According to DFT (r2SCAN), the (100) surface plane of SrCuPtGe$_{2}$ in I$\bar{4}$m2 (8.6 Å film) has a γ$_{surf}$ of 0.9 J/m².